Relaxed structures from a DFT study of one Sr atom on free-standing monolayer 1H-MoSe2 with a vacancy of one Mo and all its six Se neighbours

They can include metastable forms and reference structures, such as a clean host or a free molecule. Learned potentials proposed many of the starting structures, and made any amorphous part.

A slab (Mo26Se48Sr), relaxed in r2SCAN+rVV10:
75
Lattice="14.8664 8.5831 0 -14.8664 8.5831 0 0 0 17" pbc="T T F"
Se -1.57 4.762 6.723
Se 1.565 4.764 6.718
Se -9.96 7.559 6.718
Se 9.969 7.563 6.731
Se -3.333 13.437 6.73
Se 3.338 13.428 6.723
Se -4.854 4.661 6.811
Se 4.847 4.663 6.807
Se 8.176 4.722 6.783
Se -6.601 7.594 6.795
Se 6.602 7.593 6.797
Se -3.278 7.655 6.797
Se -0.003 7.728 6.78
Se 3.274 7.655 6.795
Se -8.406 10.452 6.807
Se -4.992 10.506 6.797
Se 4.989 10.502 6.797
Se 8.401 10.45 6.808
Se -1.617 10.635 6.808
Se 1.608 10.634 6.811
Se 6.69 13.302 6.78
Se -2.93 1.695 6.852
Se 2.923 1.689 6.852
Se 0.002 13.784 6.852
Mo 4.743 2.74 8.445
Mo -1.28 2.965 8.415
Mo 1.261 2.976 8.415
Mo -9.853 5.687 8.428
Mo -6.538 5.664 8.445
Mo -3.245 5.704 8.43
Mo 3.238 5.705 8.429
Mo 6.533 5.661 8.446
Mo 9.853 5.69 8.432
Mo -0.003 5.792 8.428
Mo -11.66 8.189 8.415
Mo 11.673 8.205 8.423
Mo -8.308 8.537 8.429
Mo 8.305 8.543 8.434
Mo -4.959 8.585 8.444
Mo 4.954 8.582 8.444
Mo -1.638 8.678 8.446
Mo 1.635 8.674 8.445
Mo -6.699 11.413 8.446
Mo 6.695 11.411 8.446
Mo -3.317 11.507 8.434
Mo 3.316 11.506 8.43
Mo -1.925 14.591 8.422
Mo 1.927 14.577 8.415
Mo 10.114 11.319 8.451
Mo -0.008 11.685 8.451
Se -2.768 1.602 10.067
Se 2.751 1.589 10.05
Se -8.188 4.726 10.099
Se -4.844 4.673 10.081
Se -1.57 4.744 10.102
Se 1.564 4.746 10.105
Se 4.835 4.67 10.081
Se 8.185 4.727 10.1
Se -9.975 7.566 10.105
Se -6.612 7.6 10.085
Se -3.279 7.644 10.084
Se 3.275 7.642 10.085
Se 6.607 7.598 10.085
Se 9.978 7.573 10.104
Se -0.002 7.715 10.099
Se -8.406 10.437 10.081
Se 8.395 10.438 10.087
Se -4.984 10.509 10.085
Se 4.979 10.507 10.084
Se -1.631 10.637 10.087
Se 1.624 10.637 10.081
Se -3.32 13.44 10.104
Se 3.323 13.437 10.102
Se 0.003 13.97 10.066
Sr -0.001 0.002 10.282

A slab (Mo26Se48Sr), relaxed in r2SCAN+rVV10:
75
Lattice="14.8664 8.5831 0 -14.8664 8.5831 0 0 0 17" pbc="T T F"
Se -4.837 4.644 6.838
Se -8.173 4.719 6.809
Se 4.85 4.665 6.837
Se 8.172 4.719 6.813
Se -1.567 4.752 6.761
Se 1.569 4.759 6.761
Se -9.961 7.563 6.76
Se -6.597 7.584 6.824
Se 6.595 7.592 6.828
Se 9.956 7.555 6.768
Se -3.273 7.657 6.825
Se 0 7.729 6.808
Se 3.27 7.662 6.824
Se 8.406 10.441 6.834
Se -8.403 10.452 6.838
Se -4.995 10.499 6.828
Se 4.995 10.504 6.825
Se -1.623 10.643 6.833
Se 1.602 10.657 6.838
Se -3.347 13.428 6.768
Se 3.333 13.433 6.761
Se 2.929 1.692 6.869
Se 11.989 10.227 6.877
Se -0.015 13.854 6.878
Mo -1.246 2.943 8.442
Mo 1.278 2.946 8.443
Mo -11.675 8.219 8.442
Mo 1.928 14.616 8.442
Mo 4.742 2.74 8.479
Mo -6.529 5.65 8.472
Mo -9.849 5.69 8.459
Mo -3.239 5.707 8.458
Mo 3.248 5.711 8.461
Mo 6.534 5.66 8.478
Mo 9.84 5.681 8.471
Mo 0.001 5.793 8.459
Mo 11.659 8.162 8.463
Mo -8.298 8.541 8.46
Mo 8.294 8.54 8.47
Mo -4.956 8.578 8.472
Mo 4.95 8.587 8.473
Mo -1.632 8.682 8.474
Mo 1.628 8.688 8.472
Mo 10.128 11.294 8.477
Mo -6.699 11.413 8.478
Mo 6.702 11.413 8.475
Mo -3.324 11.496 8.47
Mo 3.323 11.509 8.458
Mo -0.024 11.709 8.476
Mo -1.972 14.603 8.463
Se 2.787 1.61 10.102
Se -8.184 4.728 10.128
Se -4.83 4.655 10.106
Se -1.566 4.733 10.127
Se 1.571 4.74 10.126
Se 4.836 4.675 10.114
Se 8.175 4.721 10.139
Se -9.976 7.575 10.126
Se -6.605 7.589 10.112
Se -3.274 7.644 10.113
Se 6.596 7.598 10.118
Se 0.002 7.716 10.128
Se 3.268 7.653 10.112
Se 12.121 10.151 10.097
Se -8.401 10.436 10.113
Se 8.4 10.436 10.12
Se -4.989 10.497 10.118
Se 4.982 10.511 10.113
Se -1.63 10.64 10.119
Se 1.615 10.658 10.104
Se 3.317 13.444 10.127
Se -0.015 14.006 10.095
Sr 0.011 0.005 10.24
Se 9.958 7.565 10.151
Se -3.337 13.425 10.151
